1. KNiFeCl6 [P21/m]: r²SCAN+U+rVV10 computed least direct gap 1.85 eV
2. Cs2KBiF6 [Fm-3m]: HSE06 computed least direct gap 6.44 eV, density 4.59 g/cm³, energy above competing phases 6 meV/atom
3. NaAu(CN)2 [R-3m]: r²SCANh computed least direct gap 3.22 eV, computed band gap with spin-orbit coupling 2.99 eV, density 4.45 g/cm³
4. Rb2(N3)I [P4/mbm]: HSE06 computed least direct gap 5.44 eV
5. Cs2SiI6 [Fm-3m]: HSE06 computed least direct gap 0.81 eV
6. Tl2Ag2HfTe4 [C222]: HSE06 computed least direct gap 1.95 eV
7. Li4ScMgBi3 [R3m]: HSE06 computed least direct gap 0.86 eV
8. LiPO3 (lithium metaphosphate) [Cc]: HSE06 computed least direct gap 7.66 eV
9. RbTe [P-62m]: HSE06 computed least direct gap 1.74 eV
10. RbTlTe2 [I-4]: HSE06 computed least direct gap 0.88 eV
11. Li2SiF6 [P312]: r²SCANh computed least direct gap 10.85 eV, density 2.99 g/cm³, energy above competing phases 23 meV/atom; vs expt.: Li2SiF6 (hexagonal, P321): density 2.8 g/cm³
12. wurtzite cadmium sulphide [P63mc]: PBE computed least direct gap 1.11 eV; vs expt.: band gap 2.4 eV (295 K)